monoclinic Sc2Cr4Si3C3 (No. 15) by r²SCAN → B0 141 GPa
orthorhombic TiGeTe4 (No. 36) by r²SCAN+rVV10 → B0 29 GPa